Simulation summary

With r²SCAN, we obtain for CaNi2Cu in R-3m a width of the hyperbolic frequency range of 0.00 eV and an absorptive part ε<sub>2</sub> of the interband dielectric function averaged from 800 to 2500 nm of 43.